r2SCAN meta-GGA predicts that dolomite-type MgSn(BO3)2(10-14) (outermost layer 2 O, subsurface MgSnB2O2, from the bulk band edges) has an electron affinity (EA) of 3.51 eV.

r2SCAN meta-GGA gives InGa2AlO6(110) [C2/c, No. 15] (outermost layer O, subsurface In, from the bulk band edges) an electron affinity (EA) of 4.37 eV.

HSE06 hybrid DFT gives CaMn2P2(101) [I4/mmm, No. 139] (outermost layer P, subsurface Mn, from the bulk band edges) an electron affinity (EA) of 4.41 eV.

HSE06 hybrid DFT predicts that La2CrO6(310) [C2/c, No. 15] (outermost layer O, subsurface 4 O, from the bulk band edges) has an electron affinity (EA) of 4.13 eV.

r²SCAN+rVV10 gives Cs4TlSbCl12(101) [I4_1/amd, No. 141] (outermost layer a half layer of Cs2Cl2, subsurface TlCl4, from the bulk band edges) an electron affinity (EA) of 5.50 eV.

HSE06 hybrid DFT predicts that CaNi(CO3)2(01-12) [R-3, No. 148] (outermost layer C, subsurface O, from the bulk band edges) has an electron affinity (EA) of 3.01 eV.

r2SCAN meta-GGA predicts that SrMg2N2(0001) [P-3m1, No. 164] (outermost layer Mg, subsurface N, from the bulk band edges) has an electron affinity (EA) of 0.92 eV.

HSE06 hybrid DFT gives M-type lutetium tantalate(110) [C2/c, No. 15] (outermost layer LuO, subsurface O, from the bulk band edges) an electron affinity (EA) of 0.82 eV.